Calculated properties

Task: estimate the PET-MAD-S 1.6 (machine-learned potential) result for ordered In0.6Al0.4P0.8As0.2 (Imm2).
Answer: modulus of rigidity (Hill average) 35.17 GPa, aggregate Young's modulus Y (VRH) 90.06 GPa, VRH Poisson's ratio 0.280, Vickers hardness (empirical model) 5.311 GPa, longitudinal sound velocity vl (polycrystalline) 5.281 km s⁻¹ and isotropic aggregate VS 2.917 km s⁻¹